First-principles data

formula, symmetry, case, functional, remark, result
ordered Hf0.5Zr0.5O2, "Pc, No. 7", "complex of F on the O site and Y on the Hf site, polar orthorhombic polymorph, (001) planes occupied alternately by hafnium and zirconium, net charge +1, electron spin 1/2, at the oxygen position averaging 2.11 Å from 2 Hf and 1 Zr, symmetry close to C1", r2SCAN on HSE06 geometries, "a lower, rearranged state exists", net spin on all the F atoms 0.00 electrons; net spin on all the Hf atoms -0.01 electrons; net spin on all the O atoms 1.04 electrons; net spin on all the Y atoms 0.00 electrons; net spin on all the Zr atoms -0.03 electrons
β-gallium(III) oxide, "C2/m, No. 12", "complex of F on the O site and Li on the Ga site, charge +1, spin 1, on the Ga site with 4 O at a mean 1.84 Å and the O site with 3 Ga at a mean 1.91 Å, about Cs symmetry", HSE06 hybrid DFT, -, net spin on all the F atoms 0.00 electrons; net spin on all the Ga atoms -0.04 electrons; net spin on all the Li atoms -0.01 electrons; net spin on all the O atoms 2.04 electrons